Calculated properties

We ran r2SCAN+rVV10 on Nb(110) (Im-3m)/YScO3(001) (Pnma) and found that its minimum distance across the interface d_min is 2.25 Å and its interfacial dipole shift is 2.54 eV. We ran r2SCAN+rVV10 on Pnma Cr3C2(001) on F-43m ZnS(110) and found that its minimum distance across the interface d_min is 2.24 Å and its interfacial dipole shift is 0.683 eV. When Zn(0001) (P63/mmc)/CdZnTe2(100) (P-4m2) [zincblende (110)] is calculated with r2SCAN+rVV10, the minimum distance across the interface d_min is 2.69 Å and the interfacial dipole shift is -0.381 eV. We ran r2SCAN+rVV10 on TiN(100) (Fm-3m)/GaN(100) (F-43m) and found that its minimum distance across the interface d_min is 1.81 Å and its interfacial dipole shift is -4.63 eV. When IrO2(100) (P42/mnm)/CuGaS2(110) (I-42d) is calculated with r2SCAN+rVV10, the minimum distance across the interface d_min is 1.84 Å and the interfacial dipole shift is 0.894 eV. When MgCN2(11-20) (R-3m)/B4C(010) (Cm) is calculated with r2SCAN+rVV10, the minimum distance across the interface d_min is 1.51 Å. We ran r2SCAN+rVV10 on Al(111) (Fm-3m)/NdAlO3(10-11) (R-3c) and found that its minimum distance across the interface d_min is 1.80 Å and its interfacial dipole shift is 1.21 eV. We ran r2SCAN+rVV10 on P63/mmc Mg(0001) on Fm-3m CaS(100) and found that its minimum distance across the interface d_min is 2.62 Å and its interfacial dipole shift is 1.12 eV. We ran r2SCAN+rVV10 on TiSi2(010) (Fddd)/SiC(110) (F-43m) and found that its minimum distance across the interface d_min is 1.93 Å and its interfacial dipole shift is -0.509 eV. We ran r2SCAN+rVV10 on ErMg(110) (Pm-3m)/Cu2GeS3(010) (Cc) and found that its minimum distance across the interface d_min is 2.61 Å and its interfacial dipole shift is -0.946 eV. We ran r2SCAN+rVV10 on NiSi2(110) (Fm-3m)/In4Sn3O12(100) (P-1) and found that its minimum distance across the interface d_min is 1.67 Å and its interfacial dipole shift is 0.00531 eV. When Hf(10-10) (P63/mmc)/Ba2ZrS4(001) (I4/mmm) is calculated with r2SCAN+rVV10, the minimum distance across the interface d_min is 2.43 Å and the interfacial dipole shift is 1.42 eV. When YB12(111) (Fm-3m)/La2SiO5(010) (P21/c) is calculated with r2SCAN+rVV10, the minimum distance across the interface d_min is 1.38 Å and the interfacial dipole shift is 1.32 eV. When Rh(110) (Fm-3m)/Bi4Ge3O12(110) (I-43d) is calculated with r2SCAN+rVV10, the minimum distance across the interface d_min is 2.07 Å and the interfacial dipole shift is -0.256 eV. We ran r2SCAN+rVV10 on Al(111) (Fm-3m)/Gd3NbO7(010) (Cmcm) and found that its minimum distance across the interface d_min is 1.87 Å and its interfacial dipole shift is 0.632 eV. When HfN(100) (Fm-3m)/CaWO4(001) (I41/a) is calculated with r2SCAN+rVV10, the minimum distance across the interface d_min is 1.98 Å and the interfacial dipole shift is -1.34 eV. We ran r2SCAN+rVV10 on Ta2C(0001) (P-3m1)/CuGaSe2(101) (I-42d) and found that its minimum distance across the interface d_min is 2.55 Å and its interfacial dipole shift is -0.0819 eV. We ran r2SCAN+rVV10 on C(0001) (P63/mmc)/K2O(111) (Fm-3m) and found that its minimum distance across the interface d_min is 3.06 Å and its interfacial dipole shift is 2.35 eV. When P63/mmc Be(0001) on Pm-3m SrZrO3(100) is calculated with r2SCAN+rVV10, the minimum distance across the interface d_min is 1.56 Å and the interfacial dipole shift is 3.65 eV. We ran r2SCAN+rVV10 on YMg(100) (Pm-3m)/Sr2TiO4(001) (I4/mmm) and found that its minimum distance across the interface d_min is 2.16 Å and its interfacial dipole shift is 1.76 eV. When Sb2Se3(101) (Pnma)/Cu3NbS4(110) (P-43m) is calculated with r2SCAN+rVV10, the minimum distance across the interface d_min is 2.31 Å. When MoO2(100) (P42/mnm)/SiC2N4(111) (Pn-3m) is calculated with r2SCAN+rVV10, the minimum distance across the interface d_min is 1.65 Å and the interfacial dipole shift is 0.822 eV. We ran r2SCAN+rVV10 on Fm-3m LaSe(100) on R-3m BaSiF6(10-10) and found that its minimum distance across the interface d_min is 2.67 Å and its interfacial dipole shift is 0.0601 eV. When Hf(0001) (P63/mmc)/BiTaO4(010) (Pnna), coincidence cell 2 is calculated with r2SCAN+rVV10, the minimum distance across the interface d_min is 1.96 Å and the interfacial dipole shift is 1.83 eV.